Computed values

r2SCAN+D4 predicts that CdBi(0 0 1) (space group C2/m) has a surface energy of 0.2 J/m2. GGA-PBEsol gives TlCu4Se3(1 0 1) (space group P4/mmm) a surface energy of 0.3 J/m2.